DFT results

Q: What does r2SCAN molecular dynamics give for the recoil ejection of H2O from the surface of initially bare amorphous InGaZnO4, then modified (added HCl: 6.0 per nm²) (kick along the outward normal to the group H2O as a whole, which has 1 O-Ga bond to the surface and whose O lies 1.87 Å below the highest atom, 1.16 nm² cell at 0 K, one trajectory after a recoil of 2.936 eV) (remark: may be off, as the trajectory didn't conserve energy well; a learned potential made the glass)?
A: The spin magnetic moment within the atom-centered spheres of the H2O at 10.3 fs into the trajectory is 0.00 μB, the spin magnetic moment within the atom-centered spheres of the H2O at 20.8 fs into the trajectory is 0.00 μB, the spin magnetic moment within the atom-centered spheres of the H2O at 35.8 fs into the trajectory is 0.00 μB, the spin magnetic moment within the atom-centered spheres of the H2O at 55.3 fs into the trajectory is 0.00 μB, the spin magnetic moment within the atom-centered spheres of the H2O at 80.8 fs into the trajectory is 0.00 μB and the spin magnetic moment within the atom-centered spheres of the H2O at 110.8 fs into the trajectory is 0.00 μB.

Q: What does r2SCAN molecular dynamics give for the recoil ejection of H2O from the surface of rearranged form of bare monoclinic HfO2(001), then modified (added HCl: 11.4 per nm²) (single trajectory, recoil energy 1.796 eV, whole H2O group kicked along the outward surface normal, 1 O–Hf bond to the surface, group's O atom 2.31 Å below the topmost atom, 1.06 nm² cell, 0 K) (remark: may be off, as the trajectory didn't conserve energy well)?
A: The spin magnetic moment within the atom-centered spheres of the H2O at 11.8 fs into the trajectory is 0.00 μB, the spin magnetic moment within the atom-centered spheres of the H2O at 25.3 fs into the trajectory is 0.00 μB, the spin magnetic moment within the atom-centered spheres of the H2O at 40.3 fs into the trajectory is 0.00 μB, the spin magnetic moment within the atom-centered spheres of the H2O at 59.8 fs into the trajectory is 0.00 μB, the spin magnetic moment within the atom-centered spheres of the H2O at 85.3 fs into the trajectory is 0.00 μB and the spin magnetic moment within the atom-centered spheres of the H2O at 119.8 fs into the trajectory is 0.00 μB.

Q: What does r2SCAN molecular dynamics give for the recoil ejection of H2O from the surface of α-quartz SiO2(0001) with 9.7 geminal silanols per nm², then modified (added HF: 0.7 per nm²) (kick along the outward normal to the group H2O as a whole, which has no covalent bonds to the surface and whose O lies 0.68 Å below the highest atom, 1.44 nm² cell at 0 K, one trajectory after a recoil of 0.7894 eV) (remark: may be off, as the trajectory didn't conserve energy well)?
A: The spin magnetic moment within the atom-centered spheres of the H2O at 17.8 fs into the trajectory is 0.00 μB, the spin magnetic moment within the atom-centered spheres of the H2O at 37.3 fs into the trajectory is 0.00 μB, the spin magnetic moment within the atom-centered spheres of the H2O at 61.3 fs into the trajectory is 0.00 μB and the spin magnetic moment within the atom-centered spheres of the H2O at 88.3 fs into the trajectory is 0.00 μB.